[vdW-DF2] YHfCoAs₂ (P6₃mc): calculated widest band gap in the vicinity of the Fermi level = 0.213 eV, calculated electronic gap between occupied and empty levels = 0.213 eV
[GGA-PBEsol] AgC2O2 (P21/c): lattice constant a = 3.296 Å, unit-cell parameter b = 8.200 Å, c-axis lattice parameter = 9.773 Å, β (conventional cell) = 92.33 degrees
[HSEsol] L12 MnPt3 (Pm-3m), Ir substituting for Pt, 4.17% Ir: electronic density of states near the Fermi level (within about 0.4 eV) = 0.505 states/eV per atom, spin polarization around the Fermi energy = 8.91 %, cell spin magnetic moment = 38.95 Bohr magnetons, largest atomic spin magnetic moment = 4.292 Bohr magnetons
[r2SCAN+SOC] BaAl₂S₄(1 0 0) surface (P4/nbm), 11.5 Å thick layer (remark: doubtful: it includes the strain energy of another functional's geometry): E_surf = 0.28 J/m²
[AM05] HfTiAsP (P63mc): electronic density of states near the Fermi level (within about 0.4 eV) = 0.344 states/eV per atom
[mBEEF] LaRhAsO(1 0 0) surface (P4/nmm), 4.1 Å thick layer: work function = 4.39 eV
[HSE12] MnCu₂Zn₆(0 1 0) surface (C2/m), 3.8 Å thick layer (remark: not the ground state): electronic density of states near the Fermi level (within about 0.2 eV) = 0.306 states/eV per atom, largest atomic spin magnetic moment = 4.387 Bohr magnetons
[r²SCAN] CaCo₂B₂N (I4/mmm): electronic density of states near the Fermi level (within about 0.2 eV) = 0.477 states/eV per atom, spin polarization around the Fermi energy = -67.98 %, largest atomic spin magnetic moment = 0.645 Bohr magnetons
[GGA-PBEsol] Sc₄ZnC₂Bi(11-20) surface (P-6m2), 6.7 Å thick layer: work function = 3.01 eV
[HSEsol] AmP(1 1 0) surface (Fm-3m), 8.0 Å thick layer: work function = 3.32 eV
[r²SCAN] Hf3TiC2N2 (C2/m), neutral C vacancy (next to 6 Hf), 48-atom cell: mean radial displacement of the defect's first coordination shell (positive outward) = 0.091 Å, max. displacement of host atoms = 0.098 Å
[r2SCAN+D3(BJ)-ATM] HfZr₂S₄Se₂ (P3m1), lutetium-for-hafnium substitution (Lu_Hf), on 1 of 4 sublattice sites (remark: doubtful): substitution energy = 0.24 eV